DFT (r2SCAN) predicts that ordered CdSe0.5Te0.5 in R3m has an elastic stiffness c33 of 73.56 GPa, an elastic stiffness c44 of 12.55 GPa, a ν (Hill average) of 0.354, a vL (polycrystal) of 3.400 km/s, a speed of sound (shear waves, polycrystal) of 1.618 km/s and a Debye temperature from elastic constants of 170.7 K.

hybrid DFT (HSE06) gives LiIrPb2O6 in R3 an elastic stiffness c33 of 78.58 GPa, an elastic stiffness c44 of 45.26 GPa, a ν (Hill average) of 0.246, a vL (polycrystal) of 3.789 km/s, a speed of sound (shear waves, polycrystal) of 2.198 km/s and a Debye temperature from elastic constants of 314.1 K.

DFT (PBEsol) gives Hf2CAs in P63/mmc (on the lattice of Hf2CSb) an elastic stiffness c33 of 149.1 GPa, an elastic stiffness c44 of 78.63 GPa, a ν (Hill average) of 0.276, a vL (polycrystal) of 4.095 km/s, a speed of sound (shear waves, polycrystal) of 2.277 km/s and a Debye temperature from elastic constants of 294.1 K.

hybrid DFT (HSE06) gives AlHf2C in P6_3/mmc (using the Ta2AlC cell parameters) an elastic stiffness c33 of 425.3 GPa, an elastic stiffness c44 of 164.3 GPa, a ν (Hill average) of 0.244, a vL (polycrystal) of 6.309 km/s, a speed of sound (shear waves, polycrystal) of 3.670 km/s and a Debye temperature from elastic constants of 500.2 K.

DFT (PBEsol) predicts that SrCaPBr in R3m has an elastic stiffness c33 of 51.62 GPa, an elastic stiffness c44 of 19.15 GPa, a ν (Hill average) of 0.250, a vL (polycrystal) of 4.271 km/s, a speed of sound (shear waves, polycrystal) of 2.465 km/s and a Debye temperature from elastic constants of 266.6 K.

DFT (r2SCAN) predicts that Pd5GeP in P4/mmm has an elastic stiffness c33 of 243.6 GPa, an elastic stiffness c44 of 45.21 GPa, a ν (Hill average) of 0.374, a vL (polycrystal) of 4.894 km/s, a speed of sound (shear waves, polycrystal) of 2.198 km/s and a Debye temperature from elastic constants of 299.8 K.

hybrid DFT (HSE06) predicts that WTi2B2 in P4/mbm has an elastic stiffness c33 of 447.1 GPa, an elastic stiffness c44 of 198.8 GPa, a ν (Hill average) of 0.198, a vL (polycrystal) of 7.582 km/s, a speed of sound (shear waves, polycrystal) of 4.651 km/s and a Debye temperature from elastic constants of 679.4 K.

DFT (PBEsol) gives HfNbZn6 in P4/mmm an elastic stiffness c33 of 178.5 GPa, an elastic stiffness c44 of 88.89 GPa, a ν (Hill average) of 0.288, a vL (polycrystal) of 4.793 km/s, a speed of sound (shear waves, polycrystal) of 2.617 km/s and a Debye temperature from elastic constants of 351.4 K.

DFT (PBEsol) gives Pd8Hf in I4/mmm an elastic stiffness c33 of 252.1 GPa, an elastic stiffness c44 of 101.9 GPa, a ν (Hill average) of 0.343, a vL (polycrystal) of 4.819 km/s, a speed of sound (shear waves, polycrystal) of 2.354 km/s and a Debye temperature from elastic constants of 319.4 K.

PBEsol+D3(BJ) predicts that BiBa2Br in R-3m (remark: doubtful: it relaxed to a cell whose proportions differ from the given one's by over 8%) has an elastic stiffness c33 of 20.52 GPa, an elastic stiffness c44 of 30.18 GPa, a ν (Hill average) of 0.265, a vL (polycrystal) of 2.633 km/s, a speed of sound (shear waves, polycrystal) of 1.489 km/s and a Debye temperature from elastic constants of 146.7 K.

hybrid DFT (HSE06) gives Mo4RuNb3 in P4/mmm an elastic stiffness c33 of 408.6 GPa, an elastic stiffness c44 of 63.55 GPa, a ν (Hill average) of 0.358, a vL (polycrystal) of 6.000 km/s, a speed of sound (shear waves, polycrystal) of 2.823 km/s and a Debye temperature from elastic constants of 375.4 K.

DFT (r2SCAN) gives Ga4C3 in R-3m (using the Al4C3 cell parameters) an elastic stiffness c33 of 417.8 GPa, an elastic stiffness c44 of 111.3 GPa, a ν (Hill average) of 0.256, a vL (polycrystal) of 7.615 km/s, a speed of sound (shear waves, polycrystal) of 4.360 km/s and a Debye temperature from elastic constants of 640.2 K.

hybrid DFT (HSE06) predicts that Ca2AsH in P4/nmm has an elastic stiffness c33 of 142.3 GPa, an elastic stiffness c44 of 30.93 GPa, a ν (Hill average) of 0.201, a vL (polycrystal) of 5.574 km/s, a speed of sound (shear waves, polycrystal) of 3.408 km/s and a Debye temperature from elastic constants of 412.4 K.

DFT (r2SCAN) predicts that AlPt5Ge in P4/mmm (using the Pt5InGe cell parameters) has an elastic stiffness c33 of 233.3 GPa, an elastic stiffness c44 of 73.94 GPa, a ν (Hill average) of 0.328, a vL (polycrystal) of 4.037 km/s, a speed of sound (shear waves, polycrystal) of 2.042 km/s and a Debye temperature from elastic constants of 268.6 K.

DFT (PBEsol) gives SnNi5Mg in P4/mmm an elastic stiffness c33 of 220.9 GPa, an elastic stiffness c44 of 73.98 GPa and a ν (Hill average) of 0.364.

DFT (r2SCAN) predicts that ordered Mg0.5Cd0.5Te in P-3m1 has an elastic stiffness c33 of 94.82 GPa, an elastic stiffness c44 of 5.61 GPa, a ν (Hill average) of 0.389, a vL (polycrystal) of 3.391 km/s, a speed of sound (shear waves, polycrystal) of 1.447 km/s and a Debye temperature from elastic constants of 161.4 K.